Computed values

SrTe3 in #113
functional: DFT (PBEsol)
θ_D from elastic constants: 195.3 K

BiSbSe3 in #12
functional: DFT-LDA
θ_D from elastic constants: 187.4 K

Cs2MgSnSe4 in #121
functional: DFT (PBEsol)
θ_D from elastic constants: 159.1 K

MgCdZnHgS4 in #25
functional: DFT (PBEsol)
θ_D from elastic constants: 238.9 K
reciprocal of the direction-averaged inverse hole effective mass: 0.369 m0

K2FeSe2 in #72
functional: r2SCAN meta-GGA
θ_D from elastic constants: 198.9 K

Rb2CaMgBi2 in #115
functional: DFT (PBEsol)
θ_D from elastic constants: 146.3 K

Li2SiSe3 in #9
functional: DFT (PBEsol)
θ_D from elastic constants: 216.5 K

Cu4Ag2Al9 in #2
functional: PET-MAD-S 1.6 (machine-learned potential)
θ_D from elastic constants: 362.5 K